L12 CuNi$_3$(111) surface, thickness t = 6.0 Å
functional: PBE
remark: doubtful
net magnetization: 0.45 μB/atom

LaCo2Ni2Zn (Ama2)
functional: SCAN
net magnetization: 0.50 μB/atom

VTaO4 (Pmn21)
functional: r²SCAN+rVV10
net magnetization: 0.33 μB/atom

TiVO$_4$(100) surface (#65), thickness t = 6.4 Å
functional: PBEsol
net magnetization: 0.17 μB/atom

Mn$_2$P(10$\bar{1}$0) surface (#189), thickness t = 10.4 Å
functional: PBEsol
net magnetization: 1.26 μB/atom

Mn$_4$Ru$_2$SiGe (#115)
functional: rev-vdW-DF2
remark: doubtful
net magnetization: 0.50 μB/atom

HfVS4 (P2/m)
functional: LDA
net magnetization: 0.14 μB/atom

Fe$_2$NiO$_3$, (001) thin film, approx. thickness 13 Å, Co instead of the outermost Fe
functional: PBE
net magnetization: 1.46 μB/atom

TiMoFe$_2$(110) surface (#123), thickness t = 8.3 Å
functional: PBE
net magnetization: 0.39 μB/atom

HfMn$_3$Fe$_3$Si$_4$Ge$_2$ (#1)
functional: LDA
remark: not the ground state
net magnetization: 0.61 μB/atom

α-Fe(111) surface, thickness t = 9.8 Å
functional: PBEsol
net magnetization: 2.42 μB/atom

Na$_2$CoSnO$_4$ (#12)
functional: r2SCAN
net magnetization: 0.38 μB/atom